When VF3·3H2O (R3m) is calculated with r²SCAN+U+rVV10, the quadrupole coupling size (O) is 8.39 MHz, the highest NQR line (O) is 2.37 MHz, the field gradient Vzz (H) is 3.13 ×10²¹ V/m², the field gradient's asymmetry (H) is 0.15, the quadrupole coupling size (H) is 0.216 MHz and the highest NQR line (H) is 0.170 MHz.